First-principles data

1. TiNi (P4/nmm): DFT (r2SCAN) lattice parameter along the a axis 3.087 Å, lattice parameter c 5.642 Å, mass density 6.581 g/cm^3, avg. NN distance rNN 2.482 Å, d_min(Ni–any atom) 2.482 Å; vs observed: TiNi (phase not stated): density = 6450 kg/m³
2. BaFeO₈S₂ (#164), +1.5% uniaxial strain along [0001]: hybrid DFT (HSE06) lattice parameter along the a axis 5.201 Å, lattice parameter c 7.555 Å, mass density 3.615 g/cm^3, avg. NN distance rNN 1.643 Å, shortest center-to-vertex distance in the Ba coordination polyhedron 2.891 Å, longest center-to-vertex distance in the Ba coordination polyhedron 3.039 Å